{"compound": "wurtzite AlN", "space_group": "P63mc", "system": "Ga on Al's site next to Mg on Al's site, charge 0, spin 1/2, about Cs symmetry, nucleus: Al with 4 N at 1.87 to 1.90 Å, 1.9 Å from the atom with the most spin, mean of 2 alike", "method": "HSE06", "²⁷Al C_Q [MHz]": 5.43, "asymmetry parameter of the electric-field-gradient (EFG) tensor": 0.51, "Voronoi atomic spin population ρ [electrons]": -0.004, "s-orbital spin population in the atom's PAW sphere [electrons]": -0.003, "spin-up minus spin-down p occupation in the atom's PAW sphere [electrons]": -0.005, "atomic d spin population ρ_d (PAW sphere) [electrons]": 0.004}